Crystal; Space group; Case; Functional; Average volume per atom [Å³/atom]
trigonal Pt₂HfSe₅Te; P3m1; -0.75% equibiaxial strain in (0001); r2SCAN+rVV10; 23